| Formula | Space group | Case | Theory | Remark | Result | lab value |
|---|---|---|---|---|---|---|
| HfZrVN3 | P3m1 | -2.4% biaxial strain in the (0001) plane | DFT-PBEsol | doubtful | density of electronic states g(E) within roughly 0.2 eV on either side of the Fermi level 0.454 states/eV per atom; ΔE vs. the undeformed cell 18.00 meV atom⁻¹; mean biaxial stress (tension positive) -11.60 GPa | - |
| SnGe | R-3m, rhombohedral | +3% biaxial strain in the (0001) plane, other dimensions held | revTPSS | - | density of electronic states g(E) within roughly 0.2 eV on either side of the Fermi level 0.193 states/eV per atom; average Fermi velocity 5.061 10⁵ m/s; ΔE vs. the undeformed cell 16.52 meV atom⁻¹; mean biaxial stress (tension positive) 2.814 GPa | - |
| Lu2Ni2In | P4/mbm | - | DFT-r2SCAN | - | density of electronic states g(E) within roughly 0.2 eV on either side of the Fermi level 0.530 states/eV per atom | - |
| Fe3Ni2 | C2/m, monoclinic | - | DFT-PBE | - | density of electronic states g(E) within roughly 0.2 eV on either side of the Fermi level 0.974 states/eV per atom; spin polarization near the Fermi level -61.87 %; maximum local spin moment 2.512 Bohr magnetons | Fe0.6Ni0.4 (alloy, Fm-3m): ordered moment 2.44 μB (polycrystal, for Fe, 298 K, disordered, neutron scattering) |